First-principles data

r²SCAN run on Y₄PtAg (F4̄3m) (remark: metallic, and in good metals electrons carry most of the heat) finished: Pugh's ratio B/G = 2.41, longitudinal wave velocity = 3.78 km s⁻¹, transverse acoustic velocity = 1.95 km s⁻¹, Debye sound velocity v_D = 2.19 km s⁻¹, Debye temperature T_D = 219 K, lower limit of lattice thermal conductivity = 0.49 W m⁻¹ K⁻¹
r²SCAN run on ScPd4Sn (C2/m) (remark: metallic, and in good metals electrons carry most of the heat) finished: Pugh's ratio B/G = 4.28, longitudinal wave velocity = 4.42 km s⁻¹, transverse acoustic velocity = 1.86 km s⁻¹, Debye sound velocity v_D = 2.11 km s⁻¹, Debye temperature T_D = 247 K, lower limit of lattice thermal conductivity = 0.70 W m⁻¹ K⁻¹
r²SCAN run on BaPdO(AsO₄) (C2/c) finished: Pugh's ratio B/G = 2.75, longitudinal wave velocity = 4.30 km s⁻¹, transverse acoustic velocity = 2.13 km s⁻¹, Debye sound velocity v_D = 2.39 km s⁻¹, Debye temperature T_D = 286 K, lower limit of lattice thermal conductivity = 0.77 W m⁻¹ K⁻¹
r²SCAN run on La₃AgAu₂ (P4/mmm) (remark: metallic, and in good metals electrons carry most of the heat) finished: Pugh's ratio B/G = 3.49, longitudinal wave velocity = 3.10 km s⁻¹, transverse acoustic velocity = 1.41 km s⁻¹, Debye sound velocity v_D = 1.59 km s⁻¹, Debye temperature T_D = 158 K, lower limit of lattice thermal conductivity = 0.36 W m⁻¹ K⁻¹